[HSE12s] Rb2HOCl (P21/m), (010) surface, 6.6 Å film: EA = 1.09 eV
[GAM] Sn2PtS6 (C2/m, no. 12), two-dimensional (2D) nanosheet, 1-layer: EA = 4.76 eV
[DFT (PBEsol)] SrZrO3(110) surface (C2/c, no. 15), 11.1 Å thin film: EA = 2.32 eV
[GAM] GaAl4P2As3(100) surface (I-4m2, no. 119), 5.9 Å thin film: EA = 4.74 eV
[r2SCAN meta-GGA] InMnF3(100) surface (C2/m, no. 12), 21.6 Å thin film (remark: not the ground state): EA = 2.76 eV
[PBEsol+D3(BJ)] Ga2BN2P(100) surface (Imm2, no. 44), 9.6 Å thin film: EA = 3.68 eV
[DFT (PBEsol)] LaAgOSe(100) surface (P4/nmm, no. 129), 10.2 Å thin film: EA = 2.88 eV
[HSE06 hybrid DFT] CrGe2F6 (P-1), sheet, 2 layers: EA = 1.75 eV
[DFT (PBEsol)] KAg3Te2(110) surface (C2/m, no. 12), 13.0 Å thin film: EA = 3.47 eV
[HSE06 hybrid DFT] SnZnSSe, substitutional bromine impurity at the selenium site (BrSe) in a sheet, Br doping level: 11.1% (remark: doubtful): EA = 4.08 eV
[HSE06 hybrid DFT] PuOCl(100) surface (P4/nmm, no. 129), 7.9 Å thin film (remark: doubtful): EA = 1.95 eV
[TASK] NaCaCoH6(110) surface (F-43m, no. 216), 4.9 Å thin film: EA = 1.40 eV
[DFT-LDA] YPSe4 (P-1), sheet, 2 layers: EA = 4.84 eV
[HSE06 hybrid DFT] LaRuAsO(100) surface (P4/nmm, no. 129), 4.1 Å thin film: EA = 3.81 eV
[LAK] Li2TaO3(010) surface (C2/m, no. 12), 4.4 Å thin film: EA = 2.77 eV
[r2SCAN meta-GGA] CdZn2S3(10-10) surface (P31m, no. 157), 11.7 Å thin film: EA = 3.67 eV
[r2SCAN meta-GGA] FeAsSe(010) surface (P21/c, no. 14), 11.6 Å thin film: EA = 4.69 eV
[DFT (PBEsol)] Ag3AsS4 (Pmn21), (100) surface, 11.6 Å film: EA = 4.73 eV
[DFT-LDA] Pb5SSe2Te2(100) surface (I4mm, no. 107), 9.3 Å thin film: EA = 4.10 eV
[HLE17] SnGeSe2, two-dimensional (2D) nanosheet: EA = 4.11 eV
[HSE06 hybrid DFT] GdS2(001) surface (P21/c, no. 14), 15.5 Å thin film: EA = 3.79 eV
[DFT (PBEsol)] CsLaSTe(11-20) surface (R3m, no. 160), 4.5 Å thin film: EA = 2.10 eV
[r2SCAN+rVV10] tetragonal TlS(100) surface (I4/mcm, no. 140), 7.7 Å thin film: EA = 4.38 eV
[optB88-vdW] KHO (P21/c), (010) surface, 7.9 Å film: EA = 0.63 eV